DFT results

When Sc₄Si₇ [#187] is calculated with r²SCAN, the width of the hyperbolic energy window is 0.00 eV, the chroma is 3, the L* colour parameter is 82, the a* is 0.00, the b* value is 3 and the lowest plasma energy Ep over electric-field directions is 2.68 eV.
We ran r²SCAN on the (101) face of Mg₂SnGeSb₄ [#82] and found that its surface energy σ is 0.5 J m⁻².
When Y2NCl2 [P-3m1] is calculated with r²SCAN+D4, the total magnetic moment per atom is 0.0 Bohr magnetons per atom.
We ran DD-r²SCANH with spin-orbit coupling on LiGaGeSe₄ [#82] and found that its DD-r²SCANH Eg(min. direct) − Eg(fundamental) is 0.29 eV.
We ran Boltzmann equation in PET-MAD, on a structure that the potential relaxed and DFT didn't on chalcopyrite BeGeN₂ (temperature: 300) and found that its average κL at 300 K (MLIP, BTE) is 78.72 W/(m·K), its BTE-calculated κ_latt in the direction of easiest heat flow at 300 K (ML interatomic potential) is 84.33 W/(m·K), its phonon thermal conductivity κph in the direction where it is lowest, from the Boltzmann equation with an ML potential at 300 K is 75.91 W/(m·K), its max-to-min anisotropy ratio of the phonon thermal conductivity at 300 K from BTE calculations with a machine-learned force field is 1.11, its MLIP-BTE average κ_lat at 300 K with no isotope scattering is 94.52 W/(m·K) and its mean ratio of phonon linewidth to phonon frequency at 300 K from the Boltzmann equation with MLIP force constants is 0.23 %.
When In₆HfS₈ [#225] is calculated with r²SCAN, the formation energy is -0.8 eV atom⁻¹.
When CsZn2Sb2 [I4/mmm] is calculated with r²SCAN, the density ρ is 5.52 g/cm^3, the decomposition energy (negative if stable) is -13 meV per atom, the atomization energy per atom is 2.10 eV atom⁻¹ and the electronic density of states at the Fermi level N(EF) is 0.22 per eV per atom.
When Li2AuTaTe4 [P-42m] (compare: mixture) is calculated with LDA against the same mixture relaxed again, the ΔE_LDA vs. competing-phase mixture is 104 meV per atom.
When HfTa₇Ge₈As₇Se [#6] is calculated with r²SCAN, the incompressibility is 151 GPa.
We ran r²SCAN+U on Cu₃ScGa₂O₆ [#164] and found that its formation energy is -1.9 eV atom⁻¹.
When Rb2Tl2PdSn2Te9 [Fmmm] (temperature: 300) is calculated with r²SCAN+rVV10, the c-axis phonon thermal conductivity κph at T = 300 K (Boltzmann transport equation, r²SCAN meta-GGA) is 0.63 W/(m·K).
We ran a fit to the RPA's screening (on r²SCAN's bands) on RbZnBrCl₂ [#62] and found that its screening parameter μ is 1.24 Å⁻¹.
When Cs₂HfO₃ [#63] is calculated with r²SCAN, the total magnetic moment per atom is 0.0 Bohr magnetons per atom.
When wurtzite InSb [P63mc] is calculated with HSE06, on the structure from r²SCAN+rVV10, of the electrons alone, at long wavelengths, the optical birefringence from the HSE06 hybrid functional is 0.060 and the index of refraction calculated with HSE06 is 3.635. Experimentally, InSb (phase not stated) has a refractive index of 4 (at the band-gap energy).
We ran HSE on Bi2O2Se [I4/mmm] and found that its total magnetic moment per atom is 0.0 Bohr magnetons per atom.
We ran a switching path (energies and Berry phases in r²SCAN) on LiGaTi2O6 [R3] and found that its ideal polarisation reversal field is 16.7 MV/cm.